DFT results

Calculations on triclinic Pd10SeS (P-1) with MS-B86bl yield a ΔE_f of -0.04 eV per atom. Calculations on monoclinic Sr5CaSeTe5 (Cm) with PBEsol yield a ΔE_f of -1.76 eV per atom. With HSE06, we obtain for tetragonal BaSrLa8Mg2 (I4/mmm) (remark: doubtful: it includes the strain energy of another functional's geometry) a ΔE_f of 0.00 eV per atom. With r2SCAN, we obtain for orthorhombic RbNpCuS3 (Cmcm) (remark: doubtful: it includes the strain energy of another functional's geometry) a ΔE_f of -1.56 eV per atom. With SevenNet-0 (machine-learned potential), we obtain for La3N2S (P-3m1) a ΔE_f of -1.66 eV per atom. Calculations on tetragonal ZrTi2Mn (P4/mmm) with PET-OMat-S (machine-learned potential) yield a ΔE_f of -0.13 eV per atom. With PET-OMat-S (machine-learned potential), we obtain for monoclinic La2Fe2CSi2 (C2/m) a ΔE_f of -0.61 eV per atom. Calculations on monoclinic Al5P2As3 (C2) with r2SCAN yield a ΔE_f of -0.68 eV per atom.